Calculated properties

Q: What does r2SCAN meta-GGA give for Pt substituting for Pd (site 2 of 5) in Pd12AuSn3 [P4/mmm] (1 in 24)?
A: The lattice constant a is 4.000 Å, the lattice constant c is 15.92 Å, the mean distance from the doped site to its 12 nearest neighbours is 2.831 Å and the change in volume per atom is 0.071 %.